First-principles data

## Ni (nickel), vacancy-assisted diffusion of substitutional Ge on Ni sites, path: the lowest for long-range travel
RPBE results
remark: this method missed its lab check
lowest eigenvalue of the saddle-point elastic dipole tensor relative to the orientation-averaged ground state (positive for lattice expansion): -0.5 eV
second-largest eigenvalue of the migration dipole tensor P_sad − ⟨Pgs⟩, ground state averaged over its orientations, positive sign for dilation: 0.3 eV
largest principal value of the saddle-point elastic dipole tensor relative to the orientationally averaged ground-state dipole tensor (positive for lattice expansion): 7.1 eV

## bixbyite yttrium sesquioxide, Mn diffusing interstitially, path: the lowest for long-range travel, charge +3
HSE results
remark: depends on the cell's size; a rival form or path lies close; the supercell may bias an open shell's anisotropy; not checked against measurements
lowest eigenvalue of the saddle-point elastic dipole tensor relative to the orientation-averaged ground state (positive for lattice expansion): -17.2 eV
second-largest eigenvalue of the migration dipole tensor P_sad − ⟨Pgs⟩, ground state averaged over its orientations, positive sign for dilation: -2.0 eV
largest principal value of the saddle-point elastic dipole tensor relative to the orientationally averaged ground-state dipole tensor (positive for lattice expansion): 7.8 eV

## bixbyite scandium sesquioxide, vacancy-assisted diffusion of substitutional F on O sites, path: the lowest for long-range travel, charge +1
r²SCAN results
remark: a rival form or path lies close; not checked against measurements
lowest eigenvalue of the saddle-point elastic dipole tensor relative to the orientation-averaged ground state (positive for lattice expansion): -2.4 eV
second-largest eigenvalue of the migration dipole tensor P_sad − ⟨Pgs⟩, ground state averaged over its orientations, positive sign for dilation: 1.9 eV
largest principal value of the saddle-point elastic dipole tensor relative to the orientationally averaged ground-state dipole tensor (positive for lattice expansion): 8.3 eV

## W (wolfram), vacancy-assisted diffusion of substitutional Pd on W sites, path: the lowest for long-range travel
r²SCAN results
remark: the same calculation in PBEsol missed its lab check
lowest eigenvalue of the saddle-point elastic dipole tensor relative to the orientation-averaged ground state (positive for lattice expansion): -4.4 eV
second-largest eigenvalue of the migration dipole tensor P_sad − ⟨Pgs⟩, ground state averaged over its orientations, positive sign for dilation: 4.0 eV
largest principal value of the saddle-point elastic dipole tensor relative to the orientationally averaged ground-state dipole tensor (positive for lattice expansion): 6.3 eV

## zinc-blende ZnS (F-43m), Ga migration by the interstitial mechanism, path: the lowest for long-range travel, charge +3
r²SCAN results
remark: a rival form or path lies close; not checked against measurements
lowest eigenvalue of the saddle-point elastic dipole tensor relative to the orientation-averaged ground state (positive for lattice expansion): -3.2 eV
second-largest eigenvalue of the migration dipole tensor P_sad − ⟨Pgs⟩, ground state averaged over its orientations, positive sign for dilation: 3.0 eV
largest principal value of the saddle-point elastic dipole tensor relative to the orientationally averaged ground-state dipole tensor (positive for lattice expansion): 4.4 eV

## bromellite (beryllium monoxide), vacancy-assisted diffusion of substitutional Cd on Be sites, path: the lowest for long-range travel within one plane, charge -2
r²SCAN results
remark: a rival form or path lies close; not checked against measurements
lowest eigenvalue of the saddle-point elastic dipole tensor relative to the orientation-averaged ground state (positive for lattice expansion): -6.8 eV
second-largest eigenvalue of the migration dipole tensor P_sad − ⟨Pgs⟩, ground state averaged over its orientations, positive sign for dilation: 3.7 eV
largest principal value of the saddle-point elastic dipole tensor relative to the orientationally averaged ground-state dipole tensor (positive for lattice expansion): 7.2 eV

## rutile germanium(IV) oxide, vacancy-assisted diffusion of substitutional Hf on Ge sites, path: the lowest for long-range travel along one line, charge -4
GGA-PBEsol results
remark: a rival form or path lies close; not checked against measurements
lowest eigenvalue of the saddle-point elastic dipole tensor relative to the orientation-averaged ground state (positive for lattice expansion): -9.8 eV
second-largest eigenvalue of the migration dipole tensor P_sad − ⟨Pgs⟩, ground state averaged over its orientations, positive sign for dilation: -2.7 eV
largest principal value of the saddle-point elastic dipole tensor relative to the orientationally averaged ground-state dipole tensor (positive for lattice expansion): 21.9 eV

## cubic boron nitride, Hf diffusing interstitially, path: the lowest for long-range travel, charge +2
GGA-PBEsol results
remark: not checked against measurements
lowest eigenvalue of the saddle-point elastic dipole tensor relative to the orientation-averaged ground state (positive for lattice expansion): -15.1 eV
second-largest eigenvalue of the migration dipole tensor P_sad − ⟨Pgs⟩, ground state averaged over its orientations, positive sign for dilation: -4.8 eV
largest principal value of the saddle-point elastic dipole tensor relative to the orientationally averaged ground-state dipole tensor (positive for lattice expansion): 11.7 eV

## CaF2 (Fm-3m), Br migration by the interstitial mechanism, path: the lowest for long-range travel within one plane, charge -1
DD-r2SCAN results
remark: not checked against measurements
lowest eigenvalue of the saddle-point elastic dipole tensor relative to the orientation-averaged ground state (positive for lattice expansion): -8.1 eV
second-largest eigenvalue of the migration dipole tensor P_sad − ⟨Pgs⟩, ground state averaged over its orientations, positive sign for dilation: -7.7 eV
largest principal value of the saddle-point elastic dipole tensor relative to the orientationally averaged ground-state dipole tensor (positive for lattice expansion): 4.3 eV

## rhombohedral perovskite lanthanum aluminium oxide, Co diffusing interstitially, path: the lowest for long-range travel, charge 0
HSE results
remark: rough, as the host's stress is far from linear; a rival form or path lies close; the supercell may bias an open shell's anisotropy; depends on the cell's size; not checked against measurements
lowest eigenvalue of the saddle-point elastic dipole tensor relative to the orientation-averaged ground state (positive for lattice expansion): -0.1 eV
second-largest eigenvalue of the migration dipole tensor P_sad − ⟨Pgs⟩, ground state averaged over its orientations, positive sign for dilation: 6.4 eV
largest principal value of the saddle-point elastic dipole tensor relative to the orientationally averaged ground-state dipole tensor (positive for lattice expansion): 12.9 eV

## theta-Al2O3 (C2/m), Sc migration by the vacancy mechanism, path: the lowest for long-range travel along one line, on Al's site, paired with a vacancy of Al, charge -3
GGA-PBEsol results
remark: a rival form or path lies close; not checked against measurements
lowest eigenvalue of the saddle-point elastic dipole tensor relative to the orientation-averaged ground state (positive for lattice expansion): -13.9 eV
second-largest eigenvalue of the migration dipole tensor P_sad − ⟨Pgs⟩, ground state averaged over its orientations, positive sign for dilation: 6.7 eV
largest principal value of the saddle-point elastic dipole tensor relative to the orientationally averaged ground-state dipole tensor (positive for lattice expansion): 8.5 eV

## MgO (magnesium monoxide), vacancy-assisted diffusion of substitutional C on O sites, path: the lowest for long-range travel, charge -2
HSE results
remark: a rival form or path lies close; not checked against measurements
lowest eigenvalue of the saddle-point elastic dipole tensor relative to the orientation-averaged ground state (positive for lattice expansion): -0.4 eV
second-largest eigenvalue of the migration dipole tensor P_sad − ⟨Pgs⟩, ground state averaged over its orientations, positive sign for dilation: 3.5 eV
largest principal value of the saddle-point elastic dipole tensor relative to the orientationally averaged ground-state dipole tensor (positive for lattice expansion): 23.0 eV

## cassiterite (tin(IV) oxide), Ca diffusing interstitially, path: the lowest for long-range travel along one line, charge +2
r²SCAN results
remark: not checked against measurements
lowest eigenvalue of the saddle-point elastic dipole tensor relative to the orientation-averaged ground state (positive for lattice expansion): -2.9 eV
second-largest eigenvalue of the migration dipole tensor P_sad − ⟨Pgs⟩, ground state averaged over its orientations, positive sign for dilation: 0.7 eV
largest principal value of the saddle-point elastic dipole tensor relative to the orientationally averaged ground-state dipole tensor (positive for lattice expansion): 0.7 eV

## alpha-titanium (P6_3/mmc, No. 194), He diffusing interstitially, path: the lowest for long-range travel
GGA-PBEsol results
remark: a rival form or path lies close; this method missed its lab check
lowest eigenvalue of the saddle-point elastic dipole tensor relative to the orientation-averaged ground state (positive for lattice expansion): -3.2 eV
second-largest eigenvalue of the migration dipole tensor P_sad − ⟨Pgs⟩, ground state averaged over its orientations, positive sign for dilation: 1.4 eV
largest principal value of the saddle-point elastic dipole tensor relative to the orientationally averaged ground-state dipole tensor (positive for lattice expansion): 2.1 eV

## 3C-SiC (F-43m), Fe migration by the interstitial mechanism, path: the lowest for long-range travel, charge +2
HSE results
remark: a change of spin could lower the barrier; not checked against measurements
lowest eigenvalue of the saddle-point elastic dipole tensor relative to the orientation-averaged ground state (positive for lattice expansion): 0.2 eV
second-largest eigenvalue of the migration dipole tensor P_sad − ⟨Pgs⟩, ground state averaged over its orientations, positive sign for dilation: 12.8 eV
largest principal value of the saddle-point elastic dipole tensor relative to the orientationally averaged ground-state dipole tensor (positive for lattice expansion): 23.8 eV

## hafnon (hafnium(IV) silicate), As diffusing interstitially, path: the lowest for long-range travel, charge +3
r²SCAN results
remark: a rival form or path lies close; not checked against measurements
lowest eigenvalue of the saddle-point elastic dipole tensor relative to the orientation-averaged ground state (positive for lattice expansion): -9.2 eV
second-largest eigenvalue of the migration dipole tensor P_sad − ⟨Pgs⟩, ground state averaged over its orientations, positive sign for dilation: -1.2 eV
largest principal value of the saddle-point elastic dipole tensor relative to the orientationally averaged ground-state dipole tensor (positive for lattice expansion): 6.7 eV

## anatase TiO2 (I41/amd), Br migration by the interstitial mechanism, path: the lowest for long-range travel, charge +1
GGA-PBEsol results
remark: not checked against measurements
lowest eigenvalue of the saddle-point elastic dipole tensor relative to the orientation-averaged ground state (positive for lattice expansion): -6.5 eV
second-largest eigenvalue of the migration dipole tensor P_sad − ⟨Pgs⟩, ground state averaged over its orientations, positive sign for dilation: 1.0 eV
largest principal value of the saddle-point elastic dipole tensor relative to the orientationally averaged ground-state dipole tensor (positive for lattice expansion): 16.8 eV

## InP (indium monophosphide), Ca diffusing interstitially, path: the lowest for long-range travel, charge +2
r²SCAN results
remark: a rival form or path lies close; this method missed its lab check
lowest eigenvalue of the saddle-point elastic dipole tensor relative to the orientation-averaged ground state (positive for lattice expansion): -5.9 eV
second-largest eigenvalue of the migration dipole tensor P_sad − ⟨Pgs⟩, ground state averaged over its orientations, positive sign for dilation: 4.9 eV
largest principal value of the saddle-point elastic dipole tensor relative to the orientationally averaged ground-state dipole tensor (positive for lattice expansion): 4.9 eV

## zinc-blende GaP (F-43m), As migration by the vacancy mechanism, path: the lowest for long-range travel, on P's site, paired with a vacancy of P, charge +1
r²SCAN results
remark: not checked against measurements
lowest eigenvalue of the saddle-point elastic dipole tensor relative to the orientation-averaged ground state (positive for lattice expansion): -7.9 eV
second-largest eigenvalue of the migration dipole tensor P_sad − ⟨Pgs⟩, ground state averaged over its orientations, positive sign for dilation: -0.8 eV
largest principal value of the saddle-point elastic dipole tensor relative to the orientationally averaged ground-state dipole tensor (positive for lattice expansion): 16.5 eV